First-principles data

crystal  symmetry  theory  remark  atomic volume [Å³/atom]
Be2Zn6S6TeSe  Pm  DFT-PBEsol  -  19.4
zinc-blende Sn0.5Ge0.5  -  DFT-PBEsol  -  28.5
HfZrSe2Te2  P2/m  r2SCAN+D3(BJ)  -  28.4
NaCl-type MgSe  -  MACE-MPA-0+D3(BJ) (machine-learned potential)  -  19.9
monoclinic BaSrTi2O6  Cm, monoclinic  PBEsol+U  doubtful  12.4
GaAl5P2As4  Cm  MACE-MPA-0+D3(BJ) (machine-learned potential)  -  21.8
PdNiGeSi  Pmc21  DFT-PBEsol  -  13.8
hexagonal BaAlGe  P-6m2, hexagonal  DFT-r2SCAN  -  28.4